crystal; symmetry; system; method; remark; defect formation energy with EF halfway between the VBM and CBM [eV]
ordered Hg0.5Zn0.5Te; P-4m2; vacant Te site, in the growth regime where the defect forms most readily; r²SCAN+rVV10 with HSE06 band edges; further charges may be stable; 1.43
ordered ZnTe0.5Se0.5; I-42d; Ni substituting for Zn, in the growth regime where the defect forms most readily; r²SCAN+rVV10 with HSE06 band edges; -; 0.68
Na2Ta4O11; R-3c; Ta vacancy, site 6b at 0 0 0, in the growth that favours it most; r²SCAN with HSE06 band edges; -; 5.21
NaCa2IO6; P2_1/c; O self-interstitial, in equilibrium with the host's decomposition products; r²SCAN with HSE06 band edges; -; 2.59
chalcopyrite BeSiAs2; I-42d; Al substituting for Be, in the growth regime where the defect forms most readily; r²SCAN with HSE06 band edges; -; 0.56
C15H13ClN2O2S; P-1; F substituting for O, 2i site at (0.43, 0.43, 0.11), in equilibrium with the host's decomposition products; r²SCAN+rVV10 with HSE06 band edges; -; 2.13
BaSi2O2N2; Pbcn; O vacancy, in the growth that favours it most; r²SCAN with HSE06 band edges; further charges may be stable; 0.68
Y6TeO12; R-3; Mg substituting for Y, in the growth regime where the defect forms most readily; r²SCAN with HSE06 band edges; -; 0.90
Ag2ScInO4; P-3m1; vacant Ag site, in equilibrium with the host's decomposition products; r²SCAN with HSE06 band edges; -; 1.37
CdGeAsP; I2_12_12_1; O substituting for As, in the growth regime where the defect forms most readily; r²SCAN with HSE06 band edges; -; 2.00
2H-SnS2; -; Sb substituting for Sn, in the growth regime where the defect forms most readily; r²SCAN+rVV10 with HSE06 band edges; -; 0.11
Zr3O3N2; Cmcm; C on N's site, in the growth that favours it most; r²SCAN with HSE06 band edges; further charges may be stable; 3.00